DFT results

* GaSbF6 (C2/m), 121Sb Mössbauer spectrum: r²SCAN δ(Sb) relative to InSb -13.24 mm/s, Sb quadrupole interaction eQV_zz -0.45 mm/s, electric field gradient V_zz at Sb 1.02 ×10²¹ V/m², antimony electric field gradient (EFG) asymmetry parameter 0.08